compound & symmetry & theory & near-Fermi-level density of states (DOS, window half-width ≈ 0.4 eV) [states/eV per atom] \\
\hline
VCoSi₂ & #129 & GAM & 0.688 \\